[r2SCAN meta-GGA] rhombohedral GeSn6C in R3m, #160, external pressure of 4 GPa: relative volume change = -7.217 %
[HSE06 hybrid DFT] Rb2KNb3O9 in P3m1, at 3 GPa: relative volume change = -2.714 %
[HSE06 hybrid DFT] SrZrTeO6 in P312, at 3 GPa: relative volume change = -3.291 %
[DFT (PBEsol)] tetragonal Ga2B3N3P2 in I-4m2, #119, external pressure of 9 GPa: relative volume change = -4.404 %
[rVV10] triclinic C4H10O in P1, #1, external pressure of 3 GPa (remark: doubtful): relative volume change = -13.53 %
[r²SCAN+D3(BJ)] monoclinic C8H8BrNO2 in P21, #4, external pressure of 1 GPa (remark: doubtful: two programs disagree under rVV10): relative volume change = -6.616 %
[DFT (PBEsol)] hexagonal K3Bi in P63/mmc, #194, external pressure of 2 GPa: relative volume change = -12.20 %
[HSE06+D3] tetragonal Bi2OS2 in P4/nmm, #129, external pressure of 8 GPa: relative volume change = -9.383 %